Calculated properties

We ran HSE06-D3(BJ) on r2SCAN+rVV10 geometries on an antiparallel bilayer of H-WTe2 on SnS2 midway between AbC AcA and AbC BaB stacking (stacking listed bottom to top, anions in uppercase, layers strained to a common in-plane lattice constant) (remark: not checked against measurements; rough, as the gap is nearly or fully closed; sensitive to the layer spacing, which this method didn't relax) and found that its energy relative to AbC AcA stacking is 49.74 meV per unit cell.